InGa3Se3S (space group Pm), sheet, 1 layer | HSE06+D3 (remark: doubtful) | electron affinity: 3.69 eV
tetragonal Sr3Au2Sn(101) surface (space group P4/mmm), 10.8 Å thick film | PBEsol | surface formation energy: 0.79 J m⁻²
TiSi2C3 (space group P3m1) | r2SCAN+rVV10 (remark: doubtful) | average electron effective mass: 0.79 m_e
rhombohedral Au4In2Sb(11-20) surface (space group R-3m), 5.4 Å thick film | HSE06 | calculated Eg: 0.00 eV
Ag2CuSiS4 (space group I-4) | r2SCAN | a-axis length: 5.586 Å | c-axis lattice parameter: 10.32 Å
hexagonal Ti (space group P6/mmm), Li substitutional (14-fold site), 11.1% Li doping | HSE06 | DOS near EF (about ±0.4 eV): 0.746 states/eV per atom
trigonal NiRe2O8 (space group P-3m1) | HSE06 (remark: doubtful: the run may have ended in a false, metastable or unconverged electronic or spin state) | calculated Eg: 4.92 eV
Cs2K4IBr5 (space group Cmmm) | r2SCAN | E_form: -2.00 eV/atom
orthorhombic V12CuGe3 (space group Pmmm), neutral vanadium vacancy (site 3 of 5), 32-atom simulation cell | PBEsol+DMFT | maximum long-time d-shell magnetic moment in the paramagnetic phase: 0.728 μ_B | maximum equal-time d-shell moment: 2.096 μ_B
tetragonal CaScPt2Al(100) surface (space group I-4m2), 6.2 Å thick film | HSEsol (remark: doubtful: it includes the strain energy of another functional's geometry) | surface formation energy: 1.27 J m⁻²
monoclinic MgCoZn12(110) surface (space group C2/m), 11.7 Å thick film | r2SCAN | surface formation energy: 1.19 J m⁻²
tetragonal CoNi4(110) surface (space group I4/m), 11.6 Å thick film | HSE06 | magnetic moment: 1.09 μB/atom
LaLuGa2O6 (space group R32) | MACE-MPA-0 (machine-learned potential) | E_form: -2.80 eV/atom
orthorhombic Rb2PdF3Br(110) surface (space group Amm2), 5.4 Å thick film | HISS (remark: doubtful: the cells may differ in a second way, such as a distortion that only some of them made, so their differences needn't come from the stated change) | ionisation energy: 6.56 eV
monoclinic CuInGa3(010) surface (space group P21/m), 5.8 Å thick film | r2SCAN+SOC | DOS near EF (about ±0.2 eV): 0.364 states/eV per atom
monoclinic CoPt2Ge4(110) surface (space group C2/m), 9.5 Å thick film | rev-vdW-DF2 | DOS near EF (about ±0.2 eV): 0.426 states/eV per atom
rhombohedral La6IrO12 (space group R-3), neutral O vacancy (next to 4 La), relative to the pure elements, supercell of 38 atoms | HSE06 (remark: doubtful: it includes the strain energy of another functional's geometry) | defect formation enthalpy ΔHf: 1.88 eV
monoclinic Ti2MnSe6 (space group C2/m), In dopant on a Ti site, substituted fraction x = 1/6 | r2SCAN (remark: doubtful: it includes the strain energy of another functional's geometry) | ΔE_sub: 3.05 eV
trigonal TaMo3CN3 (space group P3m1), Si dopant on a C site, substituted fraction x = 1/4 | rMS-RPBEl (remark: doubtful: the average over energy may be far from the value at the Fermi level itself, and can even change the other way) | DOS near EF (about ±0.4 eV): 0.321 states/eV per atom
NiCu8Ga6 (space group R-3) | PBEsol | DOS near EF (about ±0.4 eV): 0.316 states/eV per atom
orthorhombic ordered WSe0.5Te1.5 (space group Pmc21), 2D sheet, 2-layer | r2SCAN+rVV10 (remark: doubtful) | electron affinity: 3.56 eV
tetragonal Sr2PtNSb (space group P4/mmm), Pb dopant on a Sb site, substituted fraction x = 1/6 | optB88-vdW | DOS near EF (about ±0.4 eV): 0.330 states/eV per atom
Si3C (space group P-1) | HSE06 | DOS near EF (about ±0.4 eV): 0.145 states/eV per atom
delafossite CuGaO2 (space group R-3m), P dopant on a Ga site, 14.3% P doping | r2SCAN | median energy of optical excitations: 5.381 eV